DFT results

formula  symmetry  functional  remark  PtAg4–PtCd4 mixing energy (I4/m endmembers as reference) [meV/atom]
PtCd3Ag  Cm  RPA@r²SCAN  -  -47.02
PtCd2Ag2  Cm  SOGGA  doubtful: it includes the strain energy of another functional's geometry  -58.46